Computed values

* mercury zinc tin oxide HgZnSn$_{2}$O$_{6}$ (R3, rhombohedral), biaxially strained by +1.2% in the (0001) plane: PET-OMAD-S (machine-learned potential) cell volume per atom 12.4 Å^3/atom